{"formula": "HfNiCuIn", "sg": "P-3m1, #164", "case": "substitutional Sc on the Hf site, site fraction 1/8", "xc": "DFT-r2SCAN", "substitutional energy [eV]": -0.32}
{"formula": "Zr5Te6", "sg": "P-3m1, #164", "case": "substitutional Nb on the Zr site (site 1 of 4), site fraction 1/15", "xc": "r2SCAN+SOC", "substitutional energy [eV]": 1.66}
{"formula": "Ca2LaCu", "sg": "P4mm, #99", "case": "substitutional Au on the Cu site, site fraction 1/8", "xc": "PET-OMat-S (machine-learned potential)", "substitutional energy [eV]": -1.44}
{"formula": "Zr2PS2", "sg": "R-3m", "case": "Se substituting for S, 1 in 14", "xc": "rVV10", "substitutional energy [eV]": 0.53}
{"formula": "Li2Mg2BiAs", "sg": "P-4m2, #115", "case": "substitutional Cd on the Mg site, site fraction 1/8", "xc": "PET-OMat-S (machine-learned potential)", "substitutional energy [eV]": 0.62}
{"formula": "pyrite-type ruthenium dioxide", "case": "substitutional C on the O site, site fraction 1/16", "xc": "r2SCAN+rVV10", "remark": "doubtful: it includes the strain energy of another functional's geometry", "substitutional energy [eV]": 4.71}
{"formula": "Ga4TeS3", "sg": "P3m1, #156", "case": "substitutional As on the Te site, site fraction 1/4", "xc": "r2SCAN+D3(BJ)", "remark": "doubtful", "substitutional energy [eV]": 0.28}
{"formula": "PtPdCuSn", "sg": "I-4m2, #119", "case": "substitutional Co on the Pt site, site fraction 1/8", "xc": "SevenNet-0 (machine-learned potential)", "substitutional energy [eV]": 1.05}
{"formula": "NaScIn2Cl6", "sg": "R3, #146", "case": "substitutional Hg on the In site (site 2 of 2), site fraction 1/8", "xc": "DFT-PBEsol", "substitutional energy [eV]": 1.59}
{"formula": "Ca4Rh3H12", "sg": "Im-3m", "case": "O substituting for H (1-fold site), 1 in 24", "xc": "DFT-HSE06", "remark": "doubtful", "substitutional energy [eV]": -3.52}
{"formula": "BaBi2Al2O7", "sg": "R32, #155", "case": "substitutional Sn on the Bi site, site fraction 1/8", "xc": "r2SCAN+D3(BJ)-ATM", "substitutional energy [eV]": 0.32}
{"formula": "NaYSSe", "sg": "R3m, #160", "case": "substitutional I on the Se site, site fraction 1/7", "xc": "PET-OMat-S (machine-learned potential)", "substitutional energy [eV]": 1.11}
{"formula": "CaY3Al8", "sg": "R3m, #160", "case": "substitutional Ni on the Al site (site 3 of 4), site fraction 1/32", "xc": "DFT-r2SCAN", "substitutional energy [eV]": 0.12}
{"formula": "strontium stannate", "sg": "C222_1, #20", "case": "substitutional F on the O site (site 1 of 4), site fraction 1/24", "xc": "r2SCAN+D3(BJ)", "substitutional energy [eV]": 0.77}
{"formula": "CoPt2", "sg": "P-62m", "case": "Au substituting for Pt (12-fold site), 1 in 18", "xc": "DFT-PBEsol", "substitutional energy [eV]": 0.55}
{"formula": "Ba2Pt3PdGa4", "sg": "C222", "case": "Ge substituting for Ga (site 3 of 3), 1 in 12", "xc": "optB88-vdW", "remark": "doubtful: it includes the strain energy of another functional's geometry", "substitutional energy [eV]": 0.26}